Simulation summary

At the PBE+U level, tetragonal EuGd2S4 (europium gadolinium sulfide) (space group I-42d, no. 122) shows a unit-cell edge length a of 8.565 Å and a lattice parameter c of 8.528 Å. At the DFT-PBE level, monoclinic titanium orthosilicate (space group P2, no. 3) shows a unit-cell edge length a of 5.923 Å, a b-axis lattice constant of 5.411 Å, a lattice parameter c of 9.380 Å, a ρ_calc of 2.319 g cm⁻³, a mean distance to the closest neighbouring atom of 1.683 Å and a conventional-cell β of 90.10 degrees. According to DFT-PBEsol, orthorhombic MgCd2ZnSe4 (magnesium cadmium zinc selenide) (space group Amm2, no. 38) (uniaxial strain ε = -2.4% along [100]) has a unit-cell edge length a of 4.094 Å, a b-axis lattice constant of 8.410 Å, a lattice parameter c of 12.05 Å, a ρ_calc of 5.044 g cm⁻³, a mean distance to the closest neighbouring atom of 2.517 Å and a shortest bond length from Cd to its first coordination sphere of 2.609 Å. At the DFT-PBE level, tetragonal Al4As3PO16 (space group I-4, no. 82) shows a unit-cell edge length a of 7.277 Å, a lattice parameter c of 15.20 Å, a ρ_calc of 2.556 g cm⁻³, a mean distance to the closest neighbouring atom of 1.679 Å, a shortest bond length from Al to its first coordination sphere of 1.755 Å and a maximum distance from Al to its first-shell neighbors of 1.766 Å. According to DFT-PBEsol, orthorhombic AgCuO (silver copper oxide) (space group Cmme, no. 67) has a unit-cell edge length a of 5.932 Å, a b-axis lattice constant of 7.559 Å, a lattice parameter c of 3.916 Å, a ρ_calc of 7.088 g cm⁻³ and a mean distance to the closest neighbouring atom of 1.907 Å. At the DFT-PBEsol level, RuCoAl2 (space group I4/mmm) shows a unit-cell edge length a of 4.112 Å, a lattice parameter c of 11.70 Å, a ρ_calc of 7.185 g cm⁻³ and a mean distance to the closest neighbouring atom of 2.518 Å. According to DFT-r2SCAN, tetragonal CsLiCoF4 (cesium lithium cobalt fluoride) (space group P4/mmm, no. 123) (pressure: 4.5 GPa) has a unit-cell edge length a of 3.953 Å, a lattice parameter c of 6.541 Å, a ρ_calc of 4.463 g cm⁻³, a mean distance to the closest neighbouring atom of 2.115 Å, a shortest bond length from Cs to its first coordination sphere of 3.103 Å and a maximum distance from Cs to its first-shell neighbors of 3.270 Å. At the DFT-PBE level, trigonal Te2SeO9 (space group P-3m1, no. 164) (remark: doubtful) shows a unit-cell edge length a of 5.361 Å, a lattice parameter c of 6.568 Å and a mean distance to the closest neighbouring atom of 1.868 Å.